First-principles data

When cubic boron arsenide in F-43m (at 3 GPa) is calculated with MS2, the effective mass of electrons is 0.29 mₑ.

When the titanium niobium silicide TiNbSi4 in Amm2 (-1.5% biaxial strain in the (001) plane) is calculated with PBE, the computed energy gap is 0.00 eV.

We ran PBEsol on the tantalum cobalt nickel silicide TaCo4Ni3Si4 in Pm and found that its electronic density of states near the Fermi level (within about 0.4 eV) is 0.734 states/eV per atom.

We ran LDA on a sheet of gallium(II) sulfide and found that its IP is 6.28 eV.

When MnB2O4F in P32 is calculated with PBE+U, the cell parameter a is 6.852 Å and the c is 6.342 Å.

When ordered GaP0.5As0.5 in P3m1 (+1.6% biaxial strain in the (0001) plane) is calculated with GFN1-xTB (tight binding), the min. optical phonon freq. at Γ (imag. as negative) is 59.05 1/cm.

We ran PBEsol on ordered Zr0.25Ti0.75SSe in P3m1 (remark: doubtful: it includes the strain energy of another functional's geometry) and found that its formation energy per atom is -1.27 eV/atom.

In the lab, PbBr2 (Pnma) shows a band gap of 4.23 eV (from exciton spectrum). We ran PBEsol on cotunnite-type lead bromide and found that its computed energy gap is 3.05 eV.